Simulation summary

compound  system  theory  remark  Ga 2p core-level shift (CLS) from the mean Ga binding energy in the pristine film [eV]
amorphous oxide with a metal composition of In:Ga:Zn = 1:2:1  Ga atom (with a share of the trapped electrons; neighbours O at 1.88, 1.92 and 1.98 Å; nearest metal Ga at 2.47 Å; 1.63 Å from the defect) at an O vacancy (charge 0; the missing O was bonded to 1 In and 2 Ga; nearest metals Ga at 1.6 Å, Ga at 1.6 Å, In at 2.9 Å, Ga at 3.1 Å and Zn at 3.1 Å)  LAK ΔSCF on r²SCAN geometries  not checked against measurements; a learned potential made the glass  -0.44
amorphous Ga2O3  Ga atom (with a share of the trapped electrons; neighbours O at 1.90, 1.92 and 1.93 Å; nearest metal Ga at 2.42 Å; 1.56 Å from the defect) at an O vacancy with one H 2.1 Å away (charge -1; as H on metal; the missing O was bonded to 3 Ga; the metals nearest to the vacant site are Ga at 1.4 Å, Ga at 1.6 Å, Ga at 2.2 Å, Ga at 3.2 Å and Ga at 3.6 Å)  LAK ΔSCF on r²SCAN geometries  not checked against measurements; a learned potential made the glass; metals trap two of the electrons; without the cell's charged background, about 0.2 eV higher per unit of positive charge  -0.51
amorphous Ga-Zn oxide (Ga:Zn = 5:1)  Ga atom (neighbours O at 1.84, 1.85 and 1.86 Å; H at 1.58 Å; nearest metal Ga at 3.00 Å; 1.58 Å from the defect) at interstitial H (charge -1; as H on metal; nearest metals Ga at 1.6 Å, Zn at 1.9 Å, Ga at 3.0 Å, Ga at 3.2 Å and Ga at 3.2 Å)  HSE06 ΔSCF on r²SCAN geometries  not checked against measurements; a learned potential made the glass; usually not the lowest form at this charge; without the cell's charged background, about 0.2 eV higher per unit of positive charge  0.30